Computed values

[HSE] B4CuLi6O10 (space group P1) (remark: doubtful): computed width of the largest electronic gap close to E_F = 4.246 eV
[HISS] AsHfP (space group P4/nmm): computed bandgap = 0.0 eV
[r²SCAN] HfN5Ti2V2 (001) surface (space group I4/mmm), 10.6-Å-thick slab: surface energy γ = 1.3 J m⁻²
[r2SCAN+SOC] Ge2NSc2Y2 (space group I4/mmm), neutral yttrium-on-scandium antisite defect, supercell size: 35 atoms, reference: pure elements: ΔE_f = 0.8 eV